compound, symmetry, system, functional, remark, result
ordered Hf0.5Zr0.5O2, Pc, "C–Y complex (C_{O}–Y_{Hf}), polar orthorhombic phase, Hf and Zr in alternate (001) planes, charge 0, spin 1/2, on the O site with 2 Hf and 2 Zr at a mean 2.19 Å, about C1 symmetry, nucleus: Zr with 7 O at 1.99 to 2.28 Å, 4.54 Å from the atom with the most spin", r²SCAN on HSE06 geometries, this charge is never the stable one, net spin on the atom (in its Voronoi cell) 0.005 electrons
4H-SiC, -, "Al–B complex (Al_{Si}–B_{C}), 4H polytype, charge +1, spin 1/2, on the hexagonal site of Si and the quasi-cubic site of C, about Cs symmetry, nucleus: C with 4 Si at 1.89 to 1.91 Å, 2.85 Å from the atom with the most spin, mean of 2 alike", r²SCAN on HSE06 geometries, this charge is never the stable one; probably depends on the cell's size; a mean over unlike nuclei or directions, net spin on the atom (in its Voronoi cell) 0.033 electrons
zinc-blende Si0.5Ge0.5, -, "Ni substituting for Si (Ni_{Si}), an ordered alloy, charge -1, spin 1/2, about Cs symmetry, nucleus: Si with 4 Ge at 2.40 to 2.42 Å, 3.74 Å from the atom with the most spin, mean of 2 alike", DD-PBE0 on HSE06 geometries, not the lowest state that a search found; not HSE06's ground state, net spin on the atom (in its Voronoi cell) 0.017 electrons
Si, -, "In–Pt complex (In_{Si}–Pt_{Si}), charge 0, spin 1/2, about Cs symmetry, nucleus: Si with 1 Pt at 2.34 Å and 3 Si at 2.34 to 2.35 Å, with the most spin", HSE06 hybrid DFT, -, net spin on the atom (in its Voronoi cell) 0.209 electrons; net s spin on the atom (in its PAW sphere) 0.009 electrons; net p spin on the atom (in its PAW sphere) 0.081 electrons
Al1 N1, -, "Y–Zn complex (Y_{Al}–Zn_{Al}), charge 0, spin 1/2, about Cs symmetry, nucleus: Al with 4 N at 1.85 to 1.91 Å, 3.38 Å from the atom with the most spin, mean of 2 alike", r²SCAN on HSE06 geometries, -, net spin on the atom (in its Voronoi cell) -0.001 electrons
beta-Si3N4, P63/m, "Pb on Si's site, charge -1, spin 1/2, about Cs symmetry, nucleus: Si with 4 N at 1.65 to 1.76 Å, 3.04 Å from the atom with the most spin, mean of 2 alike", DD-PBE0 on HSE06 geometries, this charge is never the stable one, net spin on the atom (in its Voronoi cell) 0.003 electrons
monoclinic HfO2, P21/c, "interstitial Rh (Rh_{i}), charge +2, spin 1/2, about Ci symmetry, nucleus: Hf with 7 O at 2.04 to 2.25 Å and 1 Rh at 2.57 Å, 2.57 Å from the atom with the most spin, mean of 2 alike", DD-PBE0 on HSE06 geometries, -, net spin on the atom (in its Voronoi cell) -0.003 electrons
Ge, -, "Bi–S complex (Bi_{Ge}–S_{Ge}), at the measured lattice, charge 0, spin 1/2, about Cs symmetry, nucleus: Ge with 4 Ge at 2.45 Å, 4.0 Å from the atom with the most spin, mean of 2 alike", r²SCAN on HSE06 geometries, this charge is never the stable one; sensitive to the k-mesh, net spin on the atom (in its Voronoi cell) 0.039 electrons
rutile (TiO2), -, "Pd substituting for Ti (Pd_{Ti}), charge +2, spin 1, about Cs symmetry, nucleus: Ti with 6 O at 1.82 to 2.18 Å, 2.18 Å from the atom with the most spin, mean of 2 alike", DD-PBE0 on HSE06 geometries, "a lower, rearranged state exists", net spin on the atom (in its Voronoi cell) -0.017 electrons
Mg1 O1, -, "Na–Ti complex (Na_{Mg}–Ti_{Mg}), charge -1, spin 1, about C2v symmetry, nucleus: Ti with 6 O at 2.13 to 2.20 Å, part of the defect and with the most spin", PBEsol on HSE06 geometries, -, net spin on the atom (in its Voronoi cell) 1.586 electrons
As1 Ga1, -, "Si–Zn complex (Si_{As}–Zn_{Ga}), charge -1, spin 1/2, about C3v symmetry, nucleus: Ga with 4 As at 2.45 to 2.46 Å, 6.18 Å from the atom with the most spin, mean of 3 alike", r²SCAN on HSE06 geometries, -, net spin on the atom (in its Voronoi cell) 0.016 electrons
In1 P1, -, "Mg–vacancy complex (Mg_{In}–V_{P}), charge +1, spin 1/2, about C3v symmetry, nucleus: P with 4 In at 2.52 to 2.59 Å, 2.52 Å from the atom with the most spin, mean of 3 alike", PBEsol on HSE06 geometries, this charge is never the stable one, net spin on the atom (in its Voronoi cell) 0.029 electrons